Calculated properties

At the HISS+SOC level, a sheet of MoVTe4 (Cm) (2 layers) shows a calculated electronic band gap of 0.00 eV.